Calculated properties

formula; space group; functional; formation energy from the elements [eV per atom]
CGe₂Si₅Sn₂; Imm2; DFT-PBEsol; 0.30